Calculated properties

- HfZrO4 [Pc], C on O's site next to Mg on Hf's site, an ordered alloy, in its lowest form at each charge: HSE06 (remark: the supercell may bias an open shell's anisotropy; not checked against measurements) transition level above the valence band top at a hydrostatic volume change of -1.5% (+2/-1) 3.672 eV, transition level above the valence band top at a hydrostatic volume change of +1.5% (+2/-1) 3.655 eV, transition level above the valence band top at -2% biaxial strain in the (001) plane (+2/-1) 3.609 eV, transition level above the valence band top at -1% strain under uniaxial stress along [100] (+2/-1) 3.630 eV, transition level above the valence band top at +1% strain under uniaxial stress along [100] (+2/-1) 3.691 eV